{"compound": "Al2O7Ti2", "space_group": "C2/c", "system": "+0.75% uniaxial strain along [001]", "method": "HSE12", "theoretical lowest direct band-gap energy E_dir [eV]": 5.976}
{"compound": "Kr", "space_group": "Fm-3m", "method": "rVV10", "effective mass of electrons [m₀]": 0.42, "measured": "Kr (solid, Fm-3m): electron mass = 0.5 m_e (from Wannier series of methyl iodide impurity, impurity absorption spectra)"}